Compound  Symmetry  Theory  Result
CaNiPt3O8  R-3m  r²SCAN+U  mean on site force constant (Ca) 102 N/m; mean on site force constant (Ni) 177 N/m; mean on site force constant (Pt) 707 N/m; mean on site force constant (O) 246 N/m
tetragonal Sr2NiWO6  -  r²SCAN+U  mean on site force constant (Sr) 100 N/m; mean on site force constant (Ni) 195 N/m; mean on site force constant (W) 650 N/m; mean on site force constant (O) 210 N/m
Gd6IrO12  R-3  r2SCAN  mean on site force constant (Gd) 223 N/m; mean on site force constant (Ir) 662 N/m; mean on site force constant (O) 173 N/m
BiInTe  Pnma  r²SCAN+rVV10  mean on site force constant (Bi) 93 N/m; mean on site force constant (In) 97 N/m; mean on site force constant (Te) 87 N/m
CuNiFeF6  P42nm  r²SCAN+U  mean on site force constant (Cu) 175 N/m; mean on site force constant (Ni) 225 N/m; mean on site force constant (Fe) 206 N/m; mean on site force constant (F) 107 N/m
CuFeV2O7  C2  r²SCAN+U  mean on site force constant (Cu) 64 N/m; mean on site force constant (Fe) 208 N/m; mean on site force constant (V) 678 N/m; mean on site force constant (O) 223 N/m
foordite (SnNb2O6)  -  r2SCAN  mean on site force constant (Sn) 133 N/m; mean on site force constant (Nb) 479 N/m; mean on site force constant (O) 203 N/m
K2Mn3S4  P2/c  r2SCAN  mean on site force constant (K) 22 N/m; mean on site force constant (Mn) 125 N/m; mean on site force constant (S) 108 N/m